Calculated properties

With r2SCAN on HSE06 geometries, we obtain for interstitial C in β-Si3N4 (space group P63/m) (charge 0, spin 1, about Cs symmetry, nucleus: N with 3 Si at 1.72 to 1.74 Å, 4.03 Å from the atom with the most spin, mean of 2 alike) a ¹⁴N quadrupole coupling constant e²qQ/h of -2.26 MHz and a spin density integrated over the atom's Voronoi cell of 0.015 electrons.